Simulation summary

Formula	System	Functional	Remark	net atomic charge on the attacked C (Bader) [e]	Bader charge of the other carbon atom of the double bond [e]
amorphous C96H54 (a-C:H, [H] = 36 at.%)	reaction C=C + HBr → C(Br)-CH of one molecule with one C=C bond, at one 1.37 Å bond picked for a low product, with the attacked C bonded to 1 H and 2 C, and the double bond's other C to 3 C at angles of 108° and 127° to the bond, before the molecule comes	r2SCAN+rVV10	the glass is a bond-switching model	-0.10	0.04